pristine (111) facet of Al, ordered monolayer of the phosphonic acid C8H19O3P (R-PO(OH)2 → RPO3H* + ½ H2, R = octyl), molecular coverage 4.15 nm⁻², 2 per periodic cell by rev-vdW-DF2 (remark: this kind of calculation missed its lab check) => z_max(molecules) − z_max(uncoated surface), excluding H atoms 10.9 Å